DFT results

## amorphous SiO2 with one OH group to six Si (modelled as Si36O75H6), one triplet O2 molecule
transition-state theory on rev-vdW-DF2 on r2SCAN+rVV10 geometries results
remark: not checked against measurements; the glass is a bond-switching model; the search can miss sites where the gas takes an electron or reacts; uncertain by an order of magnitude or more; a real film may be far more permeable
log10 of the permeability in mol/(m s Pa) (dilute gas, 25 °C, median over 5 cells): -27.7
log10 of the permeability in mol/(m s Pa) (dilute gas, 200 °C, median over 5 cells): -22.8
log10 of the permeability in mol/(m s Pa) (dilute gas, 400 °C, median over 5 cells): -20.3